Computed values

Calculations on the C_Si substitutional defect at a (0001) double Shockley SF (DSSF) with (6,2) stacking in silicon carbide (space group No. 186) (4H polytype, Zhdanov notation read towards the Si face, charge state 0) with r²SCAN (VASP) (remark: not checked against measurements) yield a segregation energy at the site closest to the fault plane (relative to the bulk cubic site, negative if bound) of 0.007 eV. With PBEsol on r²SCAN geometries, we obtain for tungsten on a ruthenium site at an I1-type (0001) stacking fault in ruthenium (space group No. 194) (remark: not checked against measurements; the reference site may not be converged) a segregation energy at the site closest to the fault plane (negative = bound) of -0.062 eV.